Calculations on Co$_7$Cu$_3$ [#38] (under uniaxial strain of +2% in the [010] direction) with DFT (PBEsol) yield a longest Co–X distance (X = first-shell neighbor) of 2.555 Å and an average Poisson strain of -0.588 %.
Calculations on Ru2CoCu [Pmmm] (-1.5% biaxial strain in the (001) plane) with DFT (PBEsol) (remark: doubtful) yield a longest Co–X distance (X = first-shell neighbor) of 2.613 Å and an out-of-plane strain ε$_⊥$ for the (001) orientation of 1.829 %.
With DFT (PBEsol), we obtain for Co$_3$Cu$_3$Sn$_2$ [#25] (under uniaxial strain of -0.75% in the [010] direction) a longest Co–X distance (X = first-shell neighbor) of 2.796 Å and an average Poisson strain of 0.269 %.
Calculations on CoPt2NiSi4 [Pm] (+0.5% biaxial strain in the (001) plane) with DFT (PBE) yield a longest Co–X distance (X = first-shell neighbor) of 2.838 Å and an out-of-plane strain ε$_⊥$ for the (001) orientation of -0.437 %.
With DFT (PBEsol), we obtain for CoAu$_2$Ag [#12] (under uniaxial strain of +1.6% in the [100] direction) a longest Co–X distance (X = first-shell neighbor) of 2.902 Å and an average Poisson strain of -0.614 %.
With DFT (PBE), we obtain for TiPt2CoSi4 [Pm] (+0.75% uniaxial strain along [010]) a longest Co–X distance (X = first-shell neighbor) of 2.438 Å and an average Poisson strain of -0.256 %.
Calculations on CoB [#62] (at 10 GPa) with DFT (r2SCAN) yield a longest Co–X distance (X = first-shell neighbor) of 2.106 Å and a volumetric strain of -2.828 %.
Calculations on VFe$_6$Co$_5$ [#65] with DFT (PBE) (remark: doubtful) yield a longest Co–X distance (X = first-shell neighbor) of 2.481 Å.
Calculations on Fe$_2$CoPd [#47] ((010) plane strained biaxially by -1.5%) with DFT (PBEsol) yield a longest Co–X distance (X = first-shell neighbor) of 2.929 Å and an out-of-plane strain ε$_⊥$ for the (010) orientation of 2.330 %.
Calculations on WFeCo$_2$P$_2$ [#26] ((001) plane strained biaxially by -1.5%) with DFT (PBE) yield a longest Co–X distance (X = first-shell neighbor) of 2.248 Å and an out-of-plane strain ε$_⊥$ for the (001) orientation of 1.615 %.
Calculations on Fe$_7$Co [#10] ((100) plane strained biaxially by +0.8%) with DFT (PBE) yield a longest Co–X distance (X = first-shell neighbor) of 2.471 Å and an out-of-plane strain ε$_⊥$ for the (100) orientation of -0.564 %.
Calculations on CoNi$_2$Si$_6$ [#71] (under uniaxial strain of -3% in the [100] direction) with DFT (PBEsol) yield a longest Co–X distance (X = first-shell neighbor) of 2.297 Å and an average Poisson strain of 0.917 %.
Calculations on Fe$_3$Co$_2$Pd$_5$ [#12] ((100) plane strained biaxially by +1.6%) with DFT (PBE) yield a longest Co–X distance (X = first-shell neighbor) of 2.739 Å and an out-of-plane strain ε$_⊥$ for the (100) orientation of -1.165 %.
Calculations on Fe$_3$CoPd$_4$Ni$_4$ [#25] ((001) plane strained biaxially by -1.6%) with DFT (PBEsol) yield a longest Co–X distance (X = first-shell neighbor) of 2.567 Å and an out-of-plane strain ε$_⊥$ for the (001) orientation of 1.705 %.
Calculations on LaYCo4P4 [C2/m] (-2% biaxial strain in the (001) plane) with DFT (PBE) yield a longest Co–X distance (X = first-shell neighbor) of 2.329 Å and an out-of-plane strain ε$_⊥$ for the (001) orientation of 1.028 %.
With DFT (PBEsol), we obtain for K$_2$CoI$_4$ [#11] ((001) plane strained biaxially by +0.8%) a longest Co–X distance (X = first-shell neighbor) of 2.540 Å and an out-of-plane strain ε$_⊥$ for the (001) orientation of -0.730 %.
Calculations on Ti$_2$Ta$_2$NbCo$_5$ [#123] (+3% biaxial (110) strain at constant perpendicular cell length) with DFT (PBEsol) (remark: doubtful) yield a longest Co–X distance (X = first-shell neighbor) of 3.139 Å.
Calculations on IrCo4Al7 [Pmmm] (+0.5% biaxial strain in the (001) plane) with DFT (PBE) yield a longest Co–X distance (X = first-shell neighbor) of 2.754 Å and an out-of-plane strain ε$_⊥$ for the (001) orientation of -0.194 %.
Calculations on RuIrCo [#44] (under uniaxial strain of -2.4% in the [001] direction) with DFT (PBE) yield a longest Co–X distance (X = first-shell neighbor) of 2.679 Å and an average Poisson strain of 0.592 %.